DFT results

| Formula | Symmetry | Case | Method | Remark | Result |
|---|---|---|---|---|---|
| Mg<sub>8</sub>NiIn<sub>2</sub> | Immm | - | r²SCAN | - | atomic volume 21.0 Å³ per atom |
| YHf<sub>3</sub>N<sub>3</sub> | Pnnm | - | r²SCAN | - | density ρ 11.31 g/cm3; energy relative to competing phases 35 meV/atom; crystal binding energy relative to isolated atoms 7.05 eV per atom; N(E<sub>F</sub>) 0.33 per eV per atom |
| Rh(NO<sub>2</sub>)<sub>3</sub> | R3 | compare: elements | LDA | - | DFT-LDA atomic volume 10.87 Å³ per atom; LDA formation energy -0.720 eV per atom |
| Sc<sub>4</sub>Mg<sub>3</sub>Ag<sub>3</sub> | P6<sub>3</sub>/mmc | - | r²SCAN | the magnetic order is undecided | magnetic moment per atom 0.14 μB per atom |
| YMnInO<sub>5</sub> | P2<sub>1</sub>/c | - | r2SCAN+U | - | atomic volume 11.8 Å³ per atom |
| PtTi2Te4 | P3 | - | r2SCAN+rVV10 | - | E<sub>form</sub> -0.74 eV per atom |
| Li<sub>4</sub>Mn<sub>4</sub>CN<sub>2</sub>S | P4/mmm | - | r²SCAN | - | magnetic moment per atom 0.00 μB per atom |
| Li<sub>5</sub>AgHg<sub>3</sub>Sb<sub>4</sub> | P-42m | - | r2SCAN+rVV10 | - | magnetic moment per atom 0.00 μB per atom |